At the r²SCAN on HSE06 geometries level, a complex of a zinc substitutional on aluminum and a magnesium substitutional on aluminum in α-Al₂O₃ (R3̄c, No. 167) (charge +1, spin 3/2, about C1 symmetry, nucleus: Zn with 5 O at 1.90 to 2.07 Å, part of the defect, 5.62 Å from the atom with the most spin) (remark: the isotropic part lacks core polarization) shows an isotropic ⁶⁷Zn hyperfine coupling a of -27.8 MHz and an axial ⁶⁷Zn hyperfine coupling b (A∥ = a + 2b) of -3.79 MHz.
According to BEEF-vdW on rev-vdW-DF2 geometries, an ordered monolayer of the phosphonic acid C7H9O3P (R-PO(OH)2 → RPO3H* + ½ H2, R = benzyl) on bare Rh(111) (remark: not checked against measurements; a small difference, which magnifies errors) has a reaction energy per added molecule (on going from 3.22 to 4.02 per nm², negative if favourable) of -0.6 eV and a reaction energy per added molecule (on going from 4.02 to 4.60 per nm², negative if favourable) of 1.4 eV.
According to HSE06 on r²SCAN geometries, heavily silicon-doped BP (F-43m, 1.3×10²¹ dopant atoms/cm³ on 3.12% of the phosphorus sites) (periodic array of neutral dopants, at the undoped r2SCAN lattice, no spin-orbit coupling) (remark: not checked against measurements) has a dopant scattering potential for holes (rms matrix element times cell volume, between states 0.69 Å⁻¹ apart and 0.43 eV from the band edge) of 64 eV Å³.
At the r²SCAN ΔSCF level, an O atom (bonded to 1 C at 1.30 Å, 1 Ti at 2.08 Å and 1 Zr at 2.18 Å; bonded to the added C; 1.7 Å into the monoclinic ZrO2(010) from the electrode's outer plane) at interstitial C (1.3 Å outside the electrode's outer plane) in a stack of O-enriched TiN(001)/monoclinic ZrO₂(010)/TiN(001) heterostructure (O excess of 5.5 nm⁻²) (remark: atoms' shifts narrowly missed their lab check; one small model of the interface) shows a core-level O 1s binding-energy shift (relative to the same atom without the defect) of 2.81 eV.
According to LDA, monoclinic (P21/c) Hf0.25Zr0.75O2 with Si on 3.12% of the cation sites (stress-free, one quasi-random Zr24Hf7SiO64 cell) (remark: not checked against measurements) has an energy relative to the polar Pca21 phase of -35.1 meV per formula unit.
According to RPBE//rev-vdW-DF2, Ru(cymene)(chd) adsorbed on Ru(10-15) precovered with 5.9 O per nm² (1.69 nm² cell, chd: 1,3-cyclohexadiene, cymene: p-cymene) (remark: the same calculation in rev-vdW-DF2 missed its lab check on clean surfaces; the layer rearranges into a higher form than its reference, and a lower one may exist; an adsorbate's ring lies on the surface, and has nearly left its metal; an adsorbed state may be short-lived; it may split as it lands; the search may have missed a lower arrangement of the layer) has an adsorption energy (negative if bound) of 0.84 eV.
At the HSE06 level, a bismuth substitutional on aluminum in monoclinic ScAl₇N₈ (Cm, No. 8) (an ordered alloy, on the 2a site with 4 N neighbours at a mean 1.91 Å) (remark: spin-orbit coupling matters here, and is left out; a charge may not be stable; the host's gap may be too narrow) shows a transition level above valence band (0/-1) of 4.28 eV, a transition level below conduction band (0/-1) of 1.07 eV, a transition level above valence band (-1/-2) of 4.45 eV and a transition level below conduction band (-1/-2) of 0.90 eV.
At the r2SCAN level, Cd on Al's site in InAl3P4 (P-43m) (an ordered alloy) shows a unpaired electrons (charge 0) of 1 and a unpaired electrons (charge -1) of 0.0.
According to ωB97M-V/C-PCM//B3LYP-D4, the aqueous oxidation of the Ge-Si bond of GeH2-Si on an edge of a ten-atom cage cut from silicon and capped with H, as on a (100) face, with Si elsewhere (a cluster model of SiGe) by H2O2 (3 further explicit waters, etchant at 1 mol/L, multistep oxidation) (remark: this method missed its lab check; ωB97M-V's barriers for Ge and SiGe are far above those from measured etch rates) has a Gibbs energy barrier at 25 °C (largest rise from the reactants or any minimum reached first) of 143.8 kJ/mol and a log10 of the Eyring rate per bond in s⁻¹ (25 °C, 1 mol/L of etchant) of -12.4.
At the r2SCAN level, migration of the hydrogen interstitial in hexagonal Ti₅Si₃ (P6₃/mcm, No. 193) (at the highest saddle for diffusion along [001], H next to 3 Ti) shows a Bader charge of H of -0.78 e and a Bader volume of H of 7.2 Å³.
At the optB88-vdW on rev-vdW-DF2 geometries level, an ordered monolayer of the carboxylic acid C11H5F17O2 (R-COOH → RCOO* + ½ H2, R = 1H,1H,2H,2H-perfluorodecyl) on bare Re(0001) substrate (3.05 molecules per nm², 1 per cell) (remark: this kind of calculation missed its lab check; such changes were mostly too negative; noisy by about 0.05 eV) shows a change in work function on coating of 0.23 eV.
According to r²SCAN ΔSCF, a complex of a titanium substitutional on silicon and a magnesium substitutional on silicon in 4H-SiC (4H polytype, charge -2, on the Si site with 4 C at 1.88 to 1.89 Å, atom: Ti with 4 C at 1.91 to 2.04 Å, part of the defect) (remark: such values missed their lab check, which had only other elements) has a core-level Ti 2p binding-energy shift (relative to Ti on Si's site at charge 0) of -1.13 eV, an initial-state part of the Ti 2p shift (relative to Ti on Si's site at charge 0) of -1.16 eV and a final-state (screening) part of the Ti 2p shift (relative to Ti on Si's site at charge 0) of 0.03 eV.
At the r2SCAN level, near-interface V_O for SiO₂ on the polar c-plane faces of 4H-SiC (3.5 Å into the amorphous SiO2 from interface 1, the Si face, (0001), of 4H-SiC against SiO2, total charge 0, reaction: Si-Si + NH3 → Si-NH2 + H-Si) (remark: one path at one site in one model; the bonds that change differ from those named; more than one step, with one saddle converged; not checked against measurements) shows an energy of the transition state relative to the neutral site alone and NH3 in the gas of 3.14 eV.
According to r²SCAN on HSE06 geometries, a complex of a tungsten substitutional on hafnium and a lanthanum substitutional on hafnium in monoclinic HfO₂ (charge -2, spin 3/2, about C1 symmetry, nucleus: O with 1 Hf at 2.02 Å, 1 W at 2.03 Å and 1 La at 2.24 Å, 2.03 Å from the atom with the most spin) (remark: in a test radical the isotropic part was over 25% off the all-electron value) has an isotropic ¹⁷O hyperfine coupling a of -1.99 MHz and an axial ¹⁷O hyperfine coupling b (A∥ = a + 2b) of 1.61 MHz.
At the HSE06 on r²SCAN geometries level, an O atom (bonded to 2 In and 1 Zn at 1.85 to 2.23 Å) in amorphous mixed oxide of indium, gallium and zinc in the atomic proportions 4:1:1 (defect-free, quenched sample 7) (remark: such values missed their lab check; a learned potential made the glass) shows a quadrupole coupling C_Q of ¹⁷O of 4.29 MHz.
According to dielectric-dependent r²SCAN hybrid on r²SCAN geometries, Ge_Ga at a perfect a-type screw dislocation in the basal plane in hexagonal GaN (P6₃mc, No. 186) (Burgers vector 1/3⟨11-20⟩, line along ⟨11-20⟩, core structure: shuffle set, in the middle of a six-membered ring, one defect per 12.7 Å of line) (remark: the same calculation in r2SCAN missed its lab check in Si) has a binding energy to the dislocation (positive if they attract, charge +1) of 0.10 eV.
At the BEEF-vdW on rescaled rev-vdW-DF2 geometries level, Rh substituting for one Co atom at a depth of 0.9 Å in Co/Si-terminated CoSi(100) (remark: the same calculation in rev-vdW-DF2 missed its lab check on pure metals) shows a segregation energy (from the like site 4.3 Å deep, negative if this site is favored) of -0.42 eV.
At the HSE06 on r²SCAN geometries level, an O atom (bonded to 4 In; 2.57 Å from the defect) at an O vacancy holding two H (charge +2; as one H on metal and a hydroxyl; the missing O was bonded to 2 Ga and 1 Zn; nearest metals Ga at 1.8 Å, Zn at 1.9 Å, Ga at 2.8 Å, Ga at 3.2 Å and In at 3.5 Å) in amorphous mixed oxide of indium, gallium and zinc in the atomic proportions 10:1:1 (remark: such values missed their lab check; a learned potential made the glass) shows a quadrupole coupling C_Q of ¹⁷O of 3.31 MHz.
At the PBEsol on r²SCAN geometries level, amorphous Ru₅₀Ti₅₀ with one added Re atom (relaxed from the largest voids, mean over sites) (remark: not checked against measurements; a learned potential made the glass; other atoms move most in some hops) shows a solution energy at the easiest hop's saddle (against bulk Re) of 1.93 eV.
According to PBEsol ΔSCF on HSE06 geometries, an N atom (bonded to 1 Al at 1.90 Å and 3 Ga at 1.94 to 1.98 Å; 3.2 Å from the defect's centre; 1.0 Å into the Al0.25Ga0.75N from the interface at the Ga face (0001) of GaN) at an N vacancy (charge +1; 1.0 Å into the Al0.25Ga0.75N from the interface at the Ga face (0001) of GaN) in a stack of coherent epitaxial film of Al₀.₂₅Ga₀.₇₅N on the (0001) surface of GaN (remark: atoms' shifts narrowly missed their lab check; one small model of the interface; the alloy is an ordered stand-in; includes this model's interface dipole) has a core-level N 1s binding-energy shift (relative to the mean line inside the GaN without the defect) of 0.35 eV, an initial-state part of the N 1s shift (relative to the mean line inside the GaN without the defect) of 0.33 eV and a final-state (screening) part of the N 1s shift (relative to the mean line inside the GaN without the defect) of 0.02 eV.
At the RPBE on rescaled r²SCAN geometries level, a free-standing 1.12 nm thick (101) film of Mo2N (I41/amd) (18 atomic layers, both faces Mo-terminated and cut 0.94 Å above the next Mo/N layer, 300 K, current along [1-1-1]) (remark: not checked against measurements) shows a ballistic conductance per width (Fermi level shifted by -0.2 eV) of 5.49 G₀/nm, a ballistic conductance per width (Fermi level shifted by -0.1 eV) of 4.95 G₀/nm, a ballistic conductance per width (Fermi level shifted by +0.1 eV) of 6.11 G₀/nm and a ballistic conductance per width (Fermi level shifted by +0.2 eV) of 7.47 G₀/nm.
According to HSE06 on r²SCAN geometries, the 4H polytype of SiC (P6₃mc) with vanadium substituted for 6.25% of its silicon atoms (3.0×10²¹ dopants per cm³) (periodic array of neutral dopants, site beside 4 C (quasi-cubic), at the undoped r2SCAN lattice, no spin-orbit coupling) (remark: not checked against measurements) has a shift of the valence band edge on doping (aligned at the host's cores) of -0.146 eV, a spectral weight kept by the valence band edge of 83 %, a share of the valence band edge on V of 1.1 %, a spin splitting of the valence band edge (minority minus majority) of 0.000 eV, a shift of the conduction band edge on doping (aligned at the host's cores) of -0.034 eV and a spectral weight kept by the conduction band edge of 86 %.
According to r²SCAN on HSE06 geometries, a vanadium substitutional on zirconium in monoclinic ZrO₂ (charge 0, spin 1/2, about C1 symmetry, nucleus: O with 3 Zr at 2.07 to 2.17 Å, 2.69 Å from the atom with the most spin) (remark: in a test radical the isotropic part was over 25% off the all-electron value) has an isotropic ¹⁷O hyperfine coupling a of -5.68 MHz and an axial ¹⁷O hyperfine coupling b (A∥ = a + 2b) of -1.30 MHz.
According to r²SCAN on r²SCAN+rVV10 geometries, a Hf atom (in C8H25HfN4; bonded to 4 N, and to O of the surface) of reacted Hf(NMe2)4 (turned into C8H25HfN4 (with H from the slab, on O)) on Si₀.₅Ge₀.₅(100) with all dimers as OH–Si–Ge–H, alternating in orientation along the row (coverage 0.82 per nm²) (remark: one random arrangement of the alloy; other products may be lower) has a Bader charge of Hf (ground state) of 2.43 e, a Bader charge of Hf (with the core hole, counting its charge) of 2.45 e and an adsorbate's gain of Bader electrons with the core hole (which overstates the charge transfer) of 0.23.
At the rev-vdW-DF2 level, scandium atom replacing sulfur in a free-standing 2H-WS₂ monolayer (remark: a lower bound, as the guest's own compounds aren't counted; not checked against measurements) shows a formation energy when neutral (W-rich, with Sc from hcp Sc) of 1.09 eV and a formation energy when neutral (S-rich, with Sc from hcp Sc) of 2.33 eV.
According to r²SCAN+rVV10, the reaction H2O(g) → OH* + H* (dissociative adsorption; OH goes to the Al atom and H to the Sb atom) at two bonded surface atoms (bare Al and bare Sb) on AlSb(110) clean surface (1.61 nm² cell) (remark: not checked against measurements) has an adsorption energy before reaction (negative if bound) of -1.25 eV and a reaction energy (from the separated reactants to the product) of -0.96 eV.
According to r2SCAN, a Ga atom (bonded to 4 O; 3.52 Å from the defect) at interstitial H (charge +1; as a hydroxyl; nearest metals Ga at 2.4 Å, In at 2.6 Å, In at 2.7 Å, In at 3.0 Å and Ga at 3.1 Å) in In-Ga-O in the amorphous phase (In:Ga at. ratio 1:2) (remark: such values missed their lab check; a learned potential made the glass) has a quadrupole coupling C_Q of ⁷¹Ga of -8.1 MHz and a field-gradient asymmetry η of 0.19.
At the G0W0@ωB97X-D3(BJ)//ωB97X-D3(BJ) level, gaseous Mo(iPrCp)H (name: hydrido(isopropylcyclopentadienyl)molybdenum) (remark: not checked against measurements; a ground state's spin is unsure) shows a binding energy of occupied level 13 (counted from the highest, with levels of like energy grouped) of 13.2 eV, a binding energy of occupied level 14 (counted from the highest, with levels of like energy grouped) of 13.3 eV, a binding energy of occupied level 15 (counted from the highest, with levels of like energy grouped) of 13.8 eV, a binding energy of occupied level 16 (counted from the highest, with levels of like energy grouped) of 14.1 eV, a binding energy of occupied level 17 (counted from the highest, with levels of like energy grouped) of 14.7 eV and a binding energy of occupied level 18 (counted from the highest, with levels of like energy grouped) of 15.0 eV.
According to CCSD(T)//ωB97X-D3(BJ), the gas-phase dissociative electron attachment e⁻ + SiF3(OSiMe3) → SiF3⁻ + OSiMe3 (remark: not checked against measurements) has a thermochemical threshold energy at 0 K of 4.01 eV.
At the HSE06 on r²SCAN geometries level, a Ga atom (bonded to 4 O; 3.30 Å from the defect) at interstitial H (charge -1; as H on metal; nearest metals Ga at 1.7 Å, In at 2.1 Å, In at 2.1 Å, In at 2.9 Å and Ga at 3.2 Å) in amorphous mixed oxide of indium, gallium and zinc in the atomic proportions 3:2:1 (remark: such values missed their lab check; a learned potential made the glass; usually not the lowest form at this charge) shows a quadrupole coupling C_Q of ⁷¹Ga of 18.6 MHz.
At the r2SCAN level, Cl-doped wurtzite CdS (P6₃mc) with Cl on 2.78% of the S sites (5.5×10²⁰ cm⁻³) (periodic array of neutral dopants, at the undoped r2SCAN+rVV10 lattice, no spin-orbit coupling) (remark: the same calculation in HSE06 missed its lab check) shows a theoretical change in the band gap (undoped host with as many electrons in jellium) of -0.016 eV, a rise of the absorption edge (undoped host with as many electrons in jellium) of 1.077 eV, an optical effective mass (undoped host with as many electrons in jellium) of 0.375 m_e and a unscreened plasma energy (undoped host with as many electrons in jellium) of 1.43 eV.
According to DD-PBE0 on HSE06 geometries, a complex of a vacant boron site and a beryllium substitutional on boron in h-BN (at the measured lattice, charge -1, spin 1/2, about C1 symmetry, nucleus: N with 2 B at 1.39 to 1.41 Å, with the most spin) has an isotropic ¹⁴N hyperfine coupling a of 66.0 MHz, an axial ¹⁴N hyperfine coupling b (A∥ = a + 2b) of 40.5 MHz, a quadrupole coupling eQVzz/h of ¹⁴N of 4.62 MHz and a net spin on the atom (in its Voronoi cell) of 0.820 electrons.